Calculated properties

PBEsol predicts that B1 TlCl has a mean electronic relative permittivity of 4.661, a long-wavelength refractive index (mean over directions) of 2.159 and a birefringence (extraordinary less ordinary index) of 0.000. Experimentally, TlCl (Pm-3m) has an electronic permittivity of 5 (square of refractive index, labelled sodium D line) and a refractive index of 2.25 (at 600 nm).
PBEsol gives VMo2 (P-3m1, no. 164) a formation energy of -0.1 eV/atom.
MACE-MPA-0+D3(BJ) (machine-learned potential) gives C2N2O6Se2 (C2/c, no. 15) (remark: doubtful: it relaxed to a cell whose proportions differ from the given one's by over 8%) a lowest optical phonon at the zone centre (negative if imaginary) of 17.01 cm⁻¹.
HSE06 predicts that Tl2BiSbO8 (Immm) has a calculated smallest direct gap of 0.241 eV.
LDA predicts that rock-salt InAs has a density of states within about 0.2 eV of the Fermi level of 0.584 states/eV per atom, a mean Fermi velocity of 8.496 10⁵ m/s, a shear modulus (Hill average) of 31.45 GPa, a Young's modulus (Hill average) of 82.96 GPa, an elastic constant C12 of 33.46 GPa and an elastic constant C44 of 18.61 GPa. Experimentally, InAs (F-43m) has a Young's modulus of 74 GPa. Experimentally, InAs (zincblende, F-43m) has a shear modulus of 31.4 GPa (isotropic polycrystal average).
optB88-vdW predicts that MnFeCo3Pt3 (P4mm, no. 99) has a magnetic moment of 1.4 μB/atom.
PBEsol gives Zr2TiBi (Cmcm) (-1.5% uniaxial strain along [001]) a lattice constant a of 3.958 Å, a lattice constant b of 20.12 Å, a lattice constant c of 4.364 Å, a density of 8.398 g/cm³, a mean distance to the nearest neighbour of 2.889 Å and a shortest distance from Zr to its first shell of neighbours of 2.956 Å.
PET-OMat-S (machine-learned potential) predicts that Cd2Zn2Se3Te (P3m1, no. 156) has an elastic constant C44 of 16.28 GPa, a Poisson's ratio (Hill average) of 0.326, a longitudinal speed of sound in a polycrystal of 3.588 km/s, a transverse speed of sound in a polycrystal of 1.825 km/s and an elastic Debye temperature of 200.0 K.